Computed values

Within r2SCAN+rVV10, the (122) surface of HfGe8Si3Se24 (space group P1) (remark: perhaps lowered by a distortion) is found to have a surface energy per unit area of 0.6 J m-2.
The (001) surface of Ba5Hg3O (space group P4/mmm) was studied in r2SCAN+rVV10, where its surface energy per unit area equals 0.3 J m-2.
Within r2SCAN+rVV10, the (102) surface of (N2O)(SO2F2)3 (space group P1) is found to have a surface energy per unit area of 0.1 J m-2.
Within r2SCAN+rVV10, YAl$_3$Te$_6$(21$\bar{3}$0) surface (space group P$\bar{3}$1c) is found to have a surface energy per unit area of 0.4 J m-2.
Within r2SCAN meta-GGA, the (100) surface of Hf7OsO16 (space group P1) (remark: may be polar) is found to have a surface energy per unit area of 1.5 J m-2.
Al$_3$BC$_3$(011) surface (space group Imm2) was studied in r2SCAN meta-GGA, where its surface energy per unit area equals 1.2 J m-2.
The (0001) surface of Ru3Rh (space group R-3m) was studied in r2SCAN meta-GGA, where its surface energy per unit area equals 2.1 J m-2.
Within r2SCAN meta-GGA, BeGa$_2$SiN$_4$(310) surface (space group Pna2$_1$) is found to have a surface energy per unit area of 1.9 J m-2.
Within r2SCAN meta-GGA, Mg$_2$Pd$_4$InSn(11$\bar{2}$0) surface (space group R$\bar{3}$m) is found to have a surface energy per unit area of 1.1 J m-2.
Within r2SCAN meta-GGA, MgZrAl$_2$(100) surface (space group P4/mmm) is found to have a surface energy per unit area of 1.5 J m-2.
Mg$_2$PCl(101) surface (space group I$\bar{4}$2d) was studied in r2SCAN meta-GGA, where its surface energy per unit area equals 0.4 J m-2.
Rh$_3$RuO$_6$(0001) surface (space group R3) was studied in r2SCAN meta-GGA (remark: may be polar), where its surface energy per unit area equals 1.4 J m-2.
Within r2SCAN meta-GGA, WRu$_6$Si(20$\bar{2}$1) surface (space group P$\bar{6}$m2) is found to have a surface energy per unit area of 2.6 J m-2.
Within r2SCAN meta-GGA, the (116) surface of TaWPt2 (space group I-4m2) (remark: perhaps lowered by a distortion) is found to have a surface energy per unit area of 2.3 J m-2.
Mn$_2$FeAl(110) surface (space group Imm2) was studied in r2SCAN meta-GGA, where its surface energy per unit area equals 2.2 J m-2.
The (11-26) surface of ScNi3Cu2 (space group R3m) (no spin) was studied in r2SCAN meta-GGA, where its surface energy per unit area equals 2.2 J m-2.
Within r2SCAN+rVV10, CsSiCl$_2$F$_3$(10$\bar{1}$7) surface (space group R3) is found to have a surface energy per unit area of 0.1 J m-2.
Within r2SCAN meta-GGA, Ni$_3$GaSi$_5$(132) surface (space group Imm2) (ISPIN = 1) is found to have a surface energy per unit area of 1.4 J m-2.
KNaLa$_2$V$_2$O$_8$(110) surface (space group P2$_1$/m) was studied in r2SCAN meta-GGA (remark: perhaps lowered by a distortion), where its surface energy per unit area equals 0.8 J m-2.
AlTi$_6$O$_3$(10$\bar{1}$2) surface (space group P6$_3$/mmc) was studied in DFT (PBEsol), where its surface energy per unit area equals 2.1 J m-2.
Within r2SCAN meta-GGA, the (11-1) surface of CaAs2O6 (space group C2/c) is found to have a surface energy per unit area of 0.6 J m-2.
Within r2SCAN+rVV10, KCu$_2$Au$_3$(20$\bar{2}$1) surface (space group P6/mmm) is found to have a surface energy per unit area of 1.0 J m-2.
NaPdIn$_2$(100) surface (space group Fm$\bar{3}$m) was studied in r2SCAN meta-GGA, where its surface energy per unit area equals 0.2 J m-2.
Within r2SCAN meta-GGA, Ac$_3$Cu$_4$Si$_4$(001) surface (space group Pmmn) is found to have a surface energy per unit area of 0.4 J m-2.
Within r2SCAN+U, Ni$_{11}$Fe$_2$O$_{14}$(12$\bar{2}$) surface (space group P$\bar{1}$) is found to have a surface energy per unit area of 1.1 J m-2.
Within r2SCAN meta-GGA, Li$_7$CuGa$_8$Te$_{16}$(211) surface (space group P$\bar{4}$) is found to have a surface energy per unit area of 0.5 J m-2.
Within r2SCAN meta-GGA, Th$_7$Zr$_3$O$_{20}$(001) surface (space group P$\bar{1}$) is found to have a surface energy per unit area of 0.9 J m-2.
RbWO$_3$(210) surface (space group Pm$\bar{3}$m) was studied in DFT (PBEsol), where its surface energy per unit area equals 1.1 J m-2.
PrFeGe$_2$(001) surface (space group P$\bar{1}$) was studied in r2SCAN meta-GGA, where its surface energy per unit area equals 1.1 J m-2.
Within r2SCAN meta-GGA, Pr$_3$Cu$_4$Sn$_4$(114) surface (space group Immm) is found to have a surface energy per unit area of 1.0 J m-2.
In$_5$Al$_7$N$_7$(0001) surface (space group P3m1) was studied in r2SCAN meta-GGA, where its surface energy per unit area equals 0.2 J m-2.
Within r2SCAN+rVV10, AcI$_3$(20$\bar{1}$) surface (space group P2$_1$/m) is found to have a surface energy per unit area of 0.2 J m-2.